* Zr3SnO8 [Immm]: hybrid DFT (HSE06) mean electron effective mass 0.64 electron masses
* Fr3K2AgSbP [R3m]: TASK mean electron effective mass 0.26 electron masses
* Ba3SrSn2O8 [Amm2]: DFT (PBEsol) mean electron effective mass 0.37 electron masses
* CaBiSbO4 [Cm]: mBEEF mean electron effective mass 0.71 electron masses
* 2H-MoSSe, ultrathin sheet, number of layers: 2: DFT (LDA) mean electron effective mass 0.50 electron masses
* RbGaP [C2/m]: rMS-RPBEl mean electron effective mass 0.26 electron masses
* CdZn4S4Se [I-4m2]: r2SCAN+D4 mean electron effective mass 0.18 electron masses
* Al4Se5S [Cm]: rVV10 mean electron effective mass 0.20 electron masses
* Sr2SnP2 [Cmc21]: DFT (r2SCAN) mean electron effective mass 0.31 electron masses
* Al4GaN3As2 [P1]: DFT (r2SCAN) mean electron effective mass 0.32 electron masses
* W2S3Te [P2/m], ultrathin sheet, number of layers: 2: r2SCAN+D3(BJ)-ATM+SOC mean electron effective mass 0.56 electron masses
* MgCd3Te3Se [R3m]: SCAN mean electron effective mass 0.12 electron masses
* LiBaBiICl5 [P1]: DFT (PBEsol) mean electron effective mass 0.72 electron masses
* Pb5STeSe3 [Imm2]: DFT (r2SCAN) (remark: doubtful) mean electron effective mass 0.18 electron masses
* SnZnSSe [P3m1], ultrathin sheet, number of layers: 2: rVV10 mean electron effective mass 0.16 electron masses
* Ge5Si [P21]: GAM mean electron effective mass 0.14 electron masses
* CuMgP2O7 [C2/c]: BEEF-vdW (remark: doubtful: the gap is so narrow that the bands may be inverted) mean electron effective mass 1.54 electron masses
* HfZr3Se4H8 [R3m]: TASK (remark: doubtful) mean electron effective mass 0.50 electron masses
* Ba2SrS3 [P-3m1]: DFT (r2SCAN) mean electron effective mass 0.44 electron masses
* monocalcium aluminate [P21/m]: LMBJ (remark: doubtful) mean electron effective mass 1.92 electron masses
* CdMgZnO3 [Cmc21]: DFT (r2SCAN) mean electron effective mass 0.25 electron masses
* Nb2CoIrPb2 [P-4m2]: EV93 mean electron effective mass 0.32 electron masses
* SnGeSe2Te2 [P1]: HLE16 mean electron effective mass 0.43 electron masses
* Ca6HfSe8 [Fm-3m]: DFT (r2SCAN) mean electron effective mass 0.57 electron masses
* CsLiCdSe2 [I-4m2]: DFT (PBEsol) mean electron effective mass 0.18 electron masses
* K2Mg2AsBi [P4mm]: hybrid DFT (HSE06) mean electron effective mass 0.13 electron masses
* beta-arsenic telluride [R-3m], ultrathin sheet, number of layers: 2: HSE06+D3 mean electron effective mass 0.07 electron masses
* ZnHg2In3P3S3 [Cm]: DFT (PBEsol) (remark: doubtful: the gap is so narrow that the bands may be inverted) mean electron effective mass 0.05 electron masses
* Cs2Tl3I2Br3 [C2/m]: DFT (PBEsol) mean electron effective mass 0.76 electron masses
* K5LiSb2 [R-3m]: DFT (PBEsol) mean electron effective mass 0.14 electron masses
* Ge3SeTe2 [P3m1]: DFT (LDA) mean electron effective mass 0.28 electron masses
* Ga3TeSeS [Cm], ultrathin sheet, number of layers: 2: DFT (LDA) mean electron effective mass 0.17 electron masses